[HSE06 on r2SCAN+rVV10 geometries] Pca2_1 ZrO₂ (011) slab in vacuum (8 cation layers), polar axis c, with 1 × (OH⁻ added on the positive face and H⁺ added on the negative face) per 38 Å² cell (remark: not checked against measurements; sensitive to the arrangement of H; the k-mesh can miss a band edge): ionization energy I at the face with positive polarization charge = 7.68 eV, IP (P⁻ surface) = 6.36 eV, electron affinity χ of the positively poled surface = 2.89 eV, electron affinity of the negative polar surface = 1.57 eV, calculated energy gap (counting any surface states) = 4.8 eV